Calculated properties

## BaSr4Ca2 (C2/m)
r2SCAN results
bulk modulus: 12 GPa

## PtNiSr3O6 (R-3c)
r2SCAN+U results
bulk modulus: 121 GPa

## Cu3PdBa4 (Pmm2)
r2SCAN results
bulk modulus: 18 GPa

## Y2RhPd3Ge4 (P-4m2)
r2SCAN results
bulk modulus: 132 GPa